Calculated properties

With transition-state theory on r2SCAN+rVV10, we obtain for the ligand transfer F* + HI → I* + HF, which hands I to a top Hf atom (originally bonded to 6 F) on (100) facet of HfF4 (1.52 nm² surface cell) (remark: this method missed its lab check on barriers; a lower path may exist; the products lie above the transition state) a common logarithm of the reaction frequency per free site in s⁻¹ at 150 °C, gas supplied at 1 Torr of 1.5, a common logarithm of the reaction frequency per free site in s⁻¹ at 250 °C, gas supplied at 1 Torr of 1.6, a common logarithm of the reaction frequency per free site in s⁻¹ at 350 °C, gas supplied at 1 Torr of 1.6, a log10 of the rate constant (s⁻¹) from the adsorbed state at 150 °C of 4.6, a log10 of the rate constant (s⁻¹) from the adsorbed state at 250 °C of 6.0 and a log10 of the rate constant (s⁻¹) from the adsorbed state at 350 °C of 7.0.
Calculations on the ligand transfer F* + AlCl(CH3)2 → Cl* + AlF(CH3)2, which hands Cl to the added Zr atom (originally bonded to 6 F; already with 1 Cl in place of as many F) on (100) surface of β-ZrF4 with one ZrF4 unit added (1.54 nm² surface cell) with transition-state theory on HSE06-D3(BJ)//r2SCAN+rVV10 (remark: r2SCAN+rVV10 missed its lab check on barriers; a lower path may exist; the products lie above the transition state) yield a common logarithm of the reaction frequency per free site in s⁻¹ at 350 °C, gas supplied at 1 Torr of 4.1, a log10 of the rate constant (s⁻¹) from the adsorbed state at 150 °C of 1.9, a log10 of the rate constant (s⁻¹) from the adsorbed state at 250 °C of 3.9 and a log10 of the rate constant (s⁻¹) from the adsorbed state at 350 °C of 5.4.
Calculations on the etch step (*O)2Si(OH)2 + H2O(g) → (*O)Si(OH)3 + *OH (H2O breaking the Si-O back bond; once the site has reacted with 1 H2O) on α-cristobalite SiO2(101) with 4.9 NH2 per nm² (1.63 nm² cell) with transition-state theory on rev-vdW-DF2//r2SCAN+rVV10 (remark: r2SCAN+rVV10 missed its lab check on barriers; the surface is metastable, as it has a lower form) yield a decadic logarithm of the barrier-crossing frequency per vacant site in s⁻¹ from the gas at 1 Torr and 25 °C of -14.3, a decadic logarithm of the barrier-crossing frequency per vacant site in s⁻¹ from the gas at 1 Torr and 250 °C of -7.6, a decadic logarithm of the barrier-crossing frequency per vacant site in s⁻¹ from the gas at 1 Torr and 600 °C of -3.9, a log10 of the rate constant in s⁻¹ for reaction from the adsorbed state at 25 °C of -10.5, a log10 of the rate constant in s⁻¹ for reaction from the adsorbed state at 250 °C of -0.8 and a log10 of the rate constant in s⁻¹ for reaction from the adsorbed state at 600 °C of 4.3.
With transition-state theory on RPBE//r2SCAN+rVV10, we obtain for the etch step CH2F2(g) → CH2F (on 1 Sb) + F (on 1 Ga) (CH2F2 breaking its C-F bond) on bare GaSb(110) (1.58 nm² cell) (remark: not checked against measurements) a decadic logarithm of the barrier-crossing frequency per vacant site in s⁻¹ from the gas at 1 Torr and 25 °C of -17.9, a decadic logarithm of the barrier-crossing frequency per vacant site in s⁻¹ from the gas at 1 Torr and 250 °C of -9.4 and a decadic logarithm of the barrier-crossing frequency per vacant site in s⁻¹ from the gas at 1 Torr and 600 °C of -4.6.
Calculations on the reaction AsH3(g) → AsH2* + H* (dissociative adsorption; AsH2 goes to the Ga atom and H to the Sb atom) at two bonded surface atoms (bare Ga and bare Sb) on clean GaAs(110) (1.35 nm² cell) with transition-state theory on HSE06-D3(BJ)//r2SCAN+rVV10 (remark: r2SCAN+rVV10 missed its lab check on barriers) yield a log10 of the number of barrier crossings per second per free site from the gas at 1 Torr, 400 °C of 0.0, a log10 of the number of barrier crossings per second per free site from the gas at 1 Torr, 550 °C of 0.5, a log10 of the number of barrier crossings per second per free site from the gas at 1 Torr, 700 °C of 1.0, a log10 of the rate constant in s⁻¹ from the adsorbed state at 400 °C of 4.5, a log10 of the rate constant in s⁻¹ from the adsorbed state at 550 °C of 6.0 and a log10 of the rate constant in s⁻¹ from the adsorbed state at 700 °C of 7.1.
Calculations on the reaction Ga(CH3)3(g) + H* → Ga(CH3)2* + CH4(g) (exchange with a surface group; the molecule's C atom bonds to the surface group's H atom, and the rest of the molecule stays on the surface) at a surface N adatom on H-covered InN(0001)-(2×2) surface with N adatoms (1.30 nm² surface cell) with transition-state theory on HSE06-D3(BJ)//r2SCAN+rVV10 (remark: not checked against measurements) yield a log10 of the number of barrier crossings per second per free site from the gas at 1 Torr, 550 °C of 4.0, a log10 of the number of barrier crossings per second per free site from the gas at 1 Torr, 700 °C of 3.6, a lg(k/s⁻¹), intermediate → TS, at 400 °C of -0.1, a lg(k/s⁻¹), intermediate → TS, at 550 °C of 2.4 and a lg(k/s⁻¹), intermediate → TS, at 700 °C of 4.1.
Calculations on the reaction SiHCl3(g) → SiHCl2* + Cl* (dissociative adsorption; SiHCl2 goes to the Ge atom and Cl to the Sn atom) at neighbouring atoms of two dimers in one row (bare Ge and bare Sn) on otherwise H-saturated Ge(001)(2×1) (2.56 nm² surface cell) with transition-state theory on RPBE//r2SCAN+rVV10 (remark: r2SCAN+rVV10 missed its lab check on barriers) yield a log10 of the number of barrier crossings per second per free site from the gas at 1 Torr, 300 °C of -6.8, a log10 of the number of barrier crossings per second per free site from the gas at 1 Torr, 400 °C of -5.6 and a log10 of the number of barrier crossings per second per free site from the gas at 1 Torr, 500 °C of -4.7.
With transition-state theory on r2SCAN+rVV10, we obtain for the etch step (*N)2(*NH)SiBr + H2O(g) → (*N)2(*NH)Si(OH) + HBr(g) (H2O replacing Br) on β-Si3N4(0001) (NH2: 6.0 nm⁻², NH: 6.0 nm⁻²) (1.50 nm² surface cell) (remark: this method missed its lab check on barriers; the saddle may be that of another motion) a decadic logarithm of the barrier-crossing frequency per vacant site in s⁻¹ from the gas at 1 Torr and 25 °C of -13.7, a decadic logarithm of the barrier-crossing frequency per vacant site in s⁻¹ from the gas at 1 Torr and 250 °C of -6.3, a decadic logarithm of the barrier-crossing frequency per vacant site in s⁻¹ from the gas at 1 Torr and 600 °C of -2.2, a log10 of the rate constant in s⁻¹ for reaction from the adsorbed state at 25 °C of -11.2, a log10 of the rate constant in s⁻¹ for reaction from the adsorbed state at 250 °C of -0.3 and a log10 of the rate constant in s⁻¹ for reaction from the adsorbed state at 600 °C of 5.5.
Calculations on the reaction H2S → SH* + H* (dissociative adsorption) on unpassivated InAs(110) surface (1.57 nm² surface cell) with transition-state theory on RPBE//r2SCAN+rVV10 (remark: r2SCAN+rVV10 missed its lab check on barriers) yield a log10 of the number of barrier crossings per second per free site from the gas at 1 Torr, 100 °C of -6.7, a log10 of the number of barrier crossings per second per free site from the gas at 1 Torr, 200 °C of -4.9, a log10 of the number of barrier crossings per second per free site from the gas at 1 Torr, 300 °C of -3.7, a log10 of the number of barrier crossings per second per free site from the gas at 1 Torr, 400 °C of -2.8, a log10 of the rate constant in s⁻¹ from the adsorbed state at 100 °C of 1.3 and a log10 of the rate constant in s⁻¹ from the adsorbed state at 200 °C of 3.6.
With transition-state theory on HSE06-D3(BJ)//r2SCAN+rVV10, we obtain for the etch step NF3(g) → F (on 1 W) + NF2 (on 1 O) (NF3 breaking its N-F bond) on bare monoclinic WO3(001) (1.08 nm² cell) (remark: not checked against measurements) a common logarithm of the reaction frequency per free site in s⁻¹ at 25 °C, gas supplied at 1 Torr of -18.3, a common logarithm of the reaction frequency per free site in s⁻¹ at 250 °C, gas supplied at 1 Torr of -9.9, a common logarithm of the reaction frequency per free site in s⁻¹ at 600 °C, gas supplied at 1 Torr of -5.2, a log10 of the rate constant (s⁻¹) from the adsorbed state at 25 °C of -11.7, a log10 of the rate constant (s⁻¹) from the adsorbed state at 250 °C of -1.4 and a log10 of the rate constant (s⁻¹) from the adsorbed state at 600 °C of 4.2.
With transition-state theory on rev-vdW-DF2//r2SCAN+rVV10, we obtain for the ligand transfer F* + PCl3 → Cl* + PFCl2, which hands Cl to a top Zn atom (originally bonded to 4 F and 1 O) on fluorinated wurtzite ZnO (10-10) surface with an F coverage of 11.9 nm⁻² (1.34 nm² surface cell) (remark: r2SCAN+rVV10 missed its lab check on barriers; a higher saddle may lie on the way; the barrier may be largely the molecule's release from another site; the surface is metastable, as it has a lower form) a common logarithm of the reaction frequency per free site in s⁻¹ at 150 °C, gas supplied at 1 Torr of -2.1, a common logarithm of the reaction frequency per free site in s⁻¹ at 250 °C, gas supplied at 1 Torr of -1.6, a common logarithm of the reaction frequency per free site in s⁻¹ at 350 °C, gas supplied at 1 Torr of -1.2, a log10 of the rate constant (s⁻¹) from the adsorbed state at 150 °C of 5.3, a log10 of the rate constant (s⁻¹) from the adsorbed state at 250 °C of 6.6 and a log10 of the rate constant (s⁻¹) from the adsorbed state at 350 °C of 7.5.
Calculations on the reaction SbH3(g) → SbH2* + H* (dissociative adsorption; SbH2 goes to the Al atom and H to the As atom) at two bonded surface atoms (bare Al and bare As) on clean AlAs(110) (1.36 nm² cell) with transition-state theory on rev-vdW-DF2//r2SCAN+rVV10 (remark: r2SCAN+rVV10 missed its lab check on barriers) yield a log10 of the number of barrier crossings per second per free site from the gas at 1 Torr and 400 °C of 1.4, a log10 of the number of barrier crossings per second per free site from the gas at 1 Torr and 550 °C of 1.7, a log10 of the number of barrier crossings per second per free site from the gas at 1 Torr and 700 °C of 1.9, a log10 of the rate constant (s⁻¹) for reaction from the adsorbed state at 400 °C of 7.3, a log10 of the rate constant (s⁻¹) for reaction from the adsorbed state at 550 °C of 8.3 and a log10 of the rate constant (s⁻¹) for reaction from the adsorbed state at 700 °C of 9.0.
Calculations on the reaction GeCl2(g) + H* → GeHCl2* (insertion in a surface bond) at a surface Ge atom on hydrogen-terminated Ge(001)-2×1 surface (2.56 nm² surface cell) with transition-state theory on ωB97M-V//r2SCAN+rVV10 with a CCSD(T) cluster correction (remark: not checked against measurements) yield a log10 of the number of barrier crossings per second per free site from the gas at 1 Torr, 300 °C of -5.1, a log10 of the number of barrier crossings per second per free site from the gas at 1 Torr, 400 °C of -4.1, a log10 of the number of barrier crossings per second per free site from the gas at 1 Torr, 500 °C of -3.3, a log10 of the rate constant in s⁻¹ from the adsorbed state at 300 °C of 1.1, a log10 of the rate constant in s⁻¹ from the adsorbed state at 400 °C of 2.8 and a log10 of the rate constant in s⁻¹ from the adsorbed state at 500 °C of 4.1.
Calculations on the etch step (*Si)(*SiH)2Si• + NF3(g) → (*Si)(*SiH)2SiF + NF2(g) (the dangling bond taking F from NF3) on Si(110), with one H on each top Si atom (1.25 nm² cell) with transition-state theory on RPBE//r2SCAN+rVV10 (remark: r2SCAN+rVV10 missed its lab check on barriers; semilocal DFT tends to lower or remove radicals' barriers) yield a decadic logarithm of the barrier-crossing frequency per vacant site in s⁻¹ from the gas at 1 Torr and 25 °C of -0.5, a decadic logarithm of the barrier-crossing frequency per vacant site in s⁻¹ from the gas at 1 Torr and 250 °C of 1.1 and a decadic logarithm of the barrier-crossing frequency per vacant site in s⁻¹ from the gas at 1 Torr and 600 °C of 2.2.
With transition-state theory on RPBE//r2SCAN+rVV10, we obtain for the etch step *PH + HCl(g) → Cl (on 1 In) + *PH-H (HCl splitting its H-Cl bond; once the site has reacted with 1 HCl) on clean (110) facet of InP (1.47 nm² surface cell) (remark: not checked against measurements; a barrierless path may exist) a decadic logarithm of the barrier-crossing frequency per vacant site in s⁻¹ from the gas at 1 Torr and 250 °C of -1.0, a decadic logarithm of the barrier-crossing frequency per vacant site in s⁻¹ from the gas at 1 Torr and 600 °C of 0.7, a log10 of the rate constant in s⁻¹ for reaction from the adsorbed state at 25 °C of 0.5, a log10 of the rate constant in s⁻¹ for reaction from the adsorbed state at 250 °C of 6.0 and a log10 of the rate constant in s⁻¹ for reaction from the adsorbed state at 600 °C of 8.9.
With transition-state theory on rev-vdW-DF2//r2SCAN+rVV10, we obtain for the etch step CHF3(g) → CHF (on 4 Nb) + 2 F (each on 3 Nb) (CHF3 breaking its C-F bond) on clean Nb(110) surface (1.23 nm² surface cell) (remark: not checked against measurements) a common logarithm of the reaction frequency per free site in s⁻¹ at 25 °C, gas supplied at 1 Torr of -5.7, a common logarithm of the reaction frequency per free site in s⁻¹ at 250 °C, gas supplied at 1 Torr of -2.0, a common logarithm of the reaction frequency per free site in s⁻¹ at 600 °C, gas supplied at 1 Torr of 0.2 and a log10 of the rate constant (s⁻¹) from the adsorbed state at 25 °C of 2.9.